DFT results

Crystal; Symmetry; Case; Functional; Result
InGeTe3; R-3, #148; -; HSE06 hybrid DFT; calculated least direct gap 1.28 eV
ScMnRh2; P4/mmm, #123; -; r2SCAN meta-GGA; energy of formation -0.80 eV/atom
PtSi15B8P8; C2, #5; -; r2SCAN meta-GGA; net moment 0.00 μB/atom
La2Pd6Zn; P-3m1, #164; -; r2SCAN meta-GGA; bulk modulus 115 GPa
BiCuOS; P4/nmm, #129; neutral V_{Bi} defect, Bi-rich chemical potentials; r²SCAN+rVV10; defect formation energy 1.11 eV
Li13Sn5; P-3m1, #164; -; r²SCAN+rVV10; "shear modulus 27 GPa; Young's modulus 63 GPa"
delafossite CuInO2; R-3m; -; HSE06 hybrid DFT; net moment 0.00 μB/atom
Y3Ir2In3; P-62m, #189; -; r2SCAN meta-GGA; "elongation of the equilibrium shape 1; flatness of the equilibrium shape 1.03; share of the equilibrium shape on its main form of face 44 %; mean surface energy of the equilibrium shape 1.123 J/m²; formation energy of a 5 nm particle -0.539 eV per atom; sphericity of the equilibrium shape 0.96"
SrBiO3; R3, #146; -; r2SCAN meta-GGA; energy of formation -1.96 eV/atom
SrSbF5; Pbcm, #57; -; r2SCAN meta-GGA; "shear modulus 21 GPa; Young's modulus 55 GPa"
Ag2HgSiTe4; I-42m, #121; Mo_{Ag} defect; the study of a defect (r²SCAN+rVV10, along one configuration coordinate); "width of the defect's emission band at half its height, at 300 K 0.21 eV; defect's Huang-Rhys factor 11.4"
double perovskite La2ZnTiO6; -; -; r2SCAN meta-GGA; "shear modulus 73 GPa; Young's modulus 190 GPa"
Li2TiF6; P42/mnm; -; r2SCAN meta-GGA; "depth of the self-trapped electron's level 2.96 eV; electron self-trapping energy 1.46 eV; self-trapping energy of an electron on a metal or metalloid 1.46 eV"
Bi7Cd16AlSb8O48; R3, #146; -; r²SCANh; energy of formation -1.43 eV/atom
ZrSnTe4; Cmc21, #36; neutral V_{Zr} defect, Zr-rich chemical potentials; r2SCAN meta-GGA; defect formation energy 4.64 eV
ordered Ta0.5Nb0.5; Pm-3m, #221; -; r2SCAN meta-GGA; energy of formation 0.01 eV/atom